Calculated properties

crystal  space group  system  theory  remark  result
Y$_{3}$K$_{4}$SbSe$_{8}$  R$\bar{3}$m, rhombohedral  -  r2SCAN+rVV10  -  mean on site force constant (K) 37 N/m; mean on site force constant (Y) 116 N/m; mean on site force constant (Sb) 86 N/m; mean on site force constant (Se) 84 N/m
BeNaAs  P6$_{3}$/mmc, hexagonal  holes in the valence band  r2SCAN + spin-orbit coupling  -  highest power factor over relaxation time (with a coefficient of at least 100 microvolt per K, 300 K) 7.3 ×10¹⁰ W/(m K² s); highest power factor over relaxation time (with a coefficient of at least 100 microvolt per K, 600 K) 32 ×10¹⁰ W/(m K² s)
ZnInON  Pmc21  -  r2SCAN meta-GGA  -  isochoric specific heat at 298 K 0.379 J/(g K)
PbBaO$_{3}$  Imma, orthorhombic  electrons as charge carriers  r2SCAN + spin-orbit coupling  The undoped crystal's own electrons and holes change the coefficient by 10 μV/K or more up to 10¹⁸ per cm³ at 300 K, up to 10¹⁹ at 600 K and up to 10²⁰ at 900 K, and the second set's often at heavier doping and lower temperature too. Those values hang on the gap, and on giving electrons and holes the same relaxation time. r2SCAN usually makes a gap too narrow. HSE06 gives these bands a gap of 0.49 eV  highest power factor over relaxation time (300 K) 3.2 ×10¹⁰ W/(m K² s); highest power factor over relaxation time (600 K) 9.0 ×10¹⁰ W/(m K² s); highest power factor over relaxation time (900 K) 16 ×10¹⁰ W/(m K² s)
Ba$_{2}$HoB$_{2}$O$_{6}$Cl  P2$_{1}$/m, monoclinic  -  r2SCAN meta-GGA  -  isochoric specific heat at 298 K 0.363 J/(g K)
V$_{3}$OF$_{5}$  C2/m, monoclinic  temperature: 600 K  r2SCAN+U  -  median free path (heat carriers) 9.9 nm; median speed (heat carriers) 3.1 km/s; median lifetime (heat carriers) 2.6 ps
ScAgSe$_{2}$  P2$_{1}$2$_{1}$2$_{1}$, orthorhombic  -  r2SCAN meta-GGA  -  electronic permittivity 9.64; ionic permittivity 12.0; refractive index 3.10; birefringence 0.125; reflectance below the gap 0.263; electronic polarisability 15.8 Å³ per formula unit
MgCuF$_{6}$  R$\bar{3}$, rhombohedral  -  r2SCAN and HSE06  -  electronic permittivity 3.44; ionic permittivity 2.56; refractive index 1.85; birefringence 0.074; reflectance below the gap 0.090; electronic polarisability 9.66 Å³ per formula unit
Hf$_{7}$Ba$_{2}$O$_{16}$  R$\bar{3}$, rhombohedral  temperature: 300 K  r2SCAN meta-GGA  -  cubic forces at classical thermal displacements percent of harmonic 13; four phonon percent of heat carrying phonons scattering 7; tunnelling percent of conductivity 14
Zr9Mo4Fe  P63/mmc  -  r2SCAN meta-GGA  -  vibrational free energy (50 K) 27 meV/atom; vibrational free energy (100 K) 23 meV/atom; vibrational free energy (200 K) 3 meV/atom; vibrational free energy (298 K) -28 meV/atom; vibrational free energy (600 K) -168 meV/atom; vibrational free energy (1000 K) -413 meV/atom
SrBi2B4O10  P-1  electrons  HSE06 + spin-orbit coupling  The electrons are so heavy that they may hop rather than move in bands, which the calculation assumes  Seebeck coefficient at 600 K (doping 1e+18 per cm³) -724 μV/K; Seebeck coefficient at 600 K (doping 1e+19 per cm³) -526 μV/K; Seebeck coefficient at 600 K (doping 1e+20 per cm³) -326 μV/K; Seebeck coefficient at 600 K (doping 1e+21 per cm³) -120 μV/K
K$_{4}$SiO$_{4}$  P2$_{1}$/c, monoclinic  holes in the valence band  HSE06 + spin-orbit coupling  The holes are so heavy that they may hop rather than move in bands, which the calculation assumes  Seebeck coefficient at 300 K (doping 1e+18 per cm³) 774 μV/K; Seebeck coefficient at 300 K (doping 1e+19 per cm³) 576 μV/K; Seebeck coefficient at 300 K (doping 1e+20 per cm³) 377 μV/K; Seebeck coefficient at 300 K (doping 1e+21 per cm³) 176 μV/K
As$_{2}$TeSe$_{2}$  R3m, rhombohedral  -  r2SCAN+rVV10  -  formation energy -0.1 eV/atom
SrAu2F8  I422  -  r2SCAN meta-GGA  -  formation energy -2.1 eV/atom
A15 Zr3Au  Pm-3n  -  r2SCAN meta-GGA  -  highest phonon energy 29 meV
Al$_{3}$CuSe$_{5}$  P1, triclinic  electrons as charge carriers  r2SCAN + spin-orbit coupling  -  Seebeck coefficient at 300 K (doping 1e+18 per cm³) -298 μV/K; Seebeck coefficient at 300 K (doping 1e+19 per cm³) -137 μV/K; Seebeck coefficient at 300 K (doping 1e+20 per cm³) -94 μV/K; Seebeck coefficient at 300 K (doping 1e+21 per cm³) -29 μV/K
BaTbAgTe3  Cmcm  -  r2SCAN+rVV10  -  mean phonon frequency (Ag) 84 cm-1; mean phonon frequency (Ba) 75 cm-1; mean phonon frequency (Tb) 90 cm-1; mean phonon frequency (Te) 100 cm-1
La$_{3}$NS$_{3}$  Pnma, orthorhombic  -  r2SCAN + spin-orbit coupling  -  undoped conductivity over relaxation time (900 K) 0.00038 ×10¹⁸ per Ω m s
CoHfAs  Pnma, orthorhombic  -  HSE06 + spin-orbit coupling  -  undoped conductivity over relaxation time (a, 300 K) 11 ×10¹⁸ per Ω m s; undoped conductivity over relaxation time (a, 600 K) 11 ×10¹⁸ per Ω m s; undoped conductivity over relaxation time (a, 900 K) 13 ×10¹⁸ per Ω m s; undoped conductivity over relaxation time (b, 300 K) 20 ×10¹⁸ per Ω m s; undoped conductivity over relaxation time (b, 600 K) 28 ×10¹⁸ per Ω m s; undoped conductivity over relaxation time (b, 900 K) 39 ×10¹⁸ per Ω m s
GaTi$_{3}$C$_{2}$  P6$_{3}$/mmc, hexagonal  -  r2SCAN meta-GGA  -  phonon-limited resistivity at 300 K 19 μΩ cm
TiCrSbO$_{6}$  P4$_{2}$nm, tetragonal  temperature: 300 K  r2SCAN+U  -  cubic forces at classical thermal displacements percent of harmonic 13; four phonon percent of heat carrying phonons scattering 3; tunnelling percent of conductivity 2
ZnCu$_{2}$Sr$_{2}$O$_{2}$S$_{2}$  I4/mmm, tetragonal  holes in the valence band  HSE06 + spin-orbit coupling  -  Seebeck coefficient at 300 K (doping 1e+18 per cm³) 524 μV/K; Seebeck coefficient at 300 K (doping 1e+19 per cm³) 326 μV/K; Seebeck coefficient at 300 K (doping 1e+20 per cm³) 138 μV/K; Seebeck coefficient at 300 K (doping 1e+21 per cm³) 67 μV/K
Nd$_{2}$MoO$_{10}$Se$_{2}$  P$\bar{1}$, triclinic  temperature: 600 K  r2SCAN meta-GGA  -  lattice thermal conductivity within one 100 nm grain (a) 1.4 W/(m K); lattice thermal conductivity within one 100 nm grain (b) 1.5 W/(m K); lattice thermal conductivity within one 100 nm grain (c) 1.2 W/(m K)
BaTe$_{2}$  I4/mcm, tetragonal  electrons as charge carriers  r2SCAN + spin-orbit coupling  The undoped crystal's own electrons and holes change the coefficient by 10 μV/K or more up to 10¹⁸ per cm³ at 600 K and up to 10¹⁹ at 900 K, and the second set's often at heavier doping and lower temperature too. Those values hang on the gap, and on giving electrons and holes the same relaxation time. r2SCAN usually makes a gap too narrow. HSE06 gives these bands a gap of 1.06 eV  highest power factor over relaxation time (with a coefficient of at least 100 microvolt per K, 300 K) 29 ×10¹⁰ W/(m K² s)